First-principles data

| Formula | Case | Functional | Remark | Result |
|---|---|---|---|---|
| free-standing (101) slab of polar orthorhombic (Pca21) HfO<sub>2</sub> with 8 cation layers | polar c axis, 1 O adsorbed as peroxide per 36 Å² cell on each surface | r²SCAN+rVV10 | not checked against measurements; it may have no barrier to the lower form; only metastable | mean nearest-neighbor cation–anion distance in cation layer 1 from the polarization's positive face 2.069 angstrom; mean nearest-neighbor cation–anion distance in cation layer 2 from the polarization's positive face 2.107 angstrom; mean nearest-neighbor cation–anion distance in cation layer 3 from the polarization's positive face 2.128 angstrom; mean nearest-neighbor cation–anion distance in cation layer 4 from the polarization's positive face 2.115 angstrom; mean nearest-neighbor cation–anion distance in cation layer 5 from the polarization's positive face 2.111 angstrom; mean nearest-neighbor cation–anion distance in cation layer 6 from the polarization's positive face 2.136 angstrom |
| a free-standing (100) film of 6 cation layers cut from monoclinic (P21/c) ZrO2 | with 1 NH3 taken up on each face per 28 Å² cell | r²SCAN+rVV10 | not checked against measurements | ⟨d<sub>bond</sub>⟩ in cation layer 1 from the surface (both faces averaged) 2.117 angstrom; ⟨d<sub>bond</sub>⟩ in cation layer 2 from the surface (both faces averaged) 2.141 angstrom; ⟨d<sub>bond</sub>⟩ in cation layer 3 from the surface (both faces averaged) 2.143 angstrom |
| free-standing (100) slab of polar orthorhombic (Pca21) Hf<sub>0.5</sub>Zr<sub>0.5</sub>O<sub>2</sub> with 8 cation layers | c as the polar axis, Hf layers alternating with Zr layers, each surface carrying 2 adsorbed H<sub>2</sub>O per 26 Å² | r²SCAN+rVV10 | not checked against measurements | mean nearest-neighbor cation–anion distance in cation layer 1 from the polarization's positive face 2.135 angstrom; mean nearest-neighbor cation–anion distance in cation layer 2 from the polarization's positive face 2.137 angstrom; mean nearest-neighbor cation–anion distance in cation layer 3 from the polarization's positive face 2.138 angstrom; mean nearest-neighbor cation–anion distance in cation layer 4 from the polarization's positive face 2.138 angstrom; mean nearest-neighbor cation–anion distance in cation layer 5 from the polarization's positive face 2.138 angstrom; mean nearest-neighbor cation–anion distance in cation layer 6 from the polarization's positive face 2.138 angstrom |